Compound	Space group	Functional	Remark	Highest zone-center phonon [cm⁻¹]
InAsO₃	R3m	MACE-MPA-0 (machine-learned potential)	without LO-TO splitting	703